DFT results

Calculations on the reaction Mo(NtBu)2(NMe2)* + H2 → MoH(NtBu)2* + HNMe2 on AlN(0001), with NH2 on three in four of the top Al atoms and NH3 on the rest, carrying the product of N-H* + Mo(NtBu)2(NMe2)2 → N-Mo(NtBu)2(NMe2)* + HNMe2 (1.00 nm² cell, gas at 10 Pa) with transition-state theory on rev-vdW-DF2//r2SCAN+rVV10 (remark: not checked against measurements; the polar slab has an unscreened field; the precursor's own reaction is doubtful; the reference surface relaxed to a lower form) yield a base-10 logarithm of the reverse rate coefficient in s⁻¹ at 250 °C of 0.6 and a lg of the reactive collision probability at the surface at 250 °C of -18.8.
Calculations on the reaction C4H9S* + NH3 → BuSH + NH2* at a full inhibitor layer of butanethiol (bound by BuSH → C4H9S* + ½ H2; 5.7 per nm²) on clean Ru(0001) (1.57 nm² cell, gas at 10 Pa) with transition-state theory on rev-vdW-DF2//r2SCAN+rVV10 (remark: r2SCAN+rVV10 missed its lab check on layers' densities and losses; a higher saddle may lie on the way) yield a base-10 logarithm of the reverse rate coefficient in s⁻¹ at 250 °C of 10.5 and a lg of the reactive collision probability at the surface at 250 °C of -16.1.
With transition-state theory on r2SCAN+rVV10, we obtain for the reaction O-H* + MoOCl4 → O-MoOCl3* + HCl on disordered RuO2 layer on Ru(0001), with 3.8 OH per nm² (a model of ruthenium's native oxide) (1.57 nm² cell, gas at 10 Pa) (remark: this method missed its lab check on sticking probabilities; its electronic state is in doubt; one patch of a glass that a learned potential made; other bonds change too; with estimated vibrations) a base-10 logarithm of the reverse rate coefficient in s⁻¹ at 250 °C of 8.3 and a lg of the reactive collision probability at the surface at 250 °C of 0.0.
Calculations on the reaction HfCl4 → HfCl3* + Cl* at a full inhibitor layer of butylphosphonic acid (bound by BuPO3H2 → PC4H10O3* + ½ H2; 5.4 per nm²) on clean W(110) (1.48 nm² cell, gas at 10 Pa) with transition-state theory on rev-vdW-DF2//r2SCAN+rVV10 (remark: not checked against measurements; from a constrained structure, not a true saddle; includes a rearrangement of the surface; the inhibitors move aside, over an unknown barrier; the top may be a constrained point on the way into the layer; with estimated vibrations) yield a base-10 logarithm of the reverse rate coefficient in s⁻¹ at 250 °C of -2.8.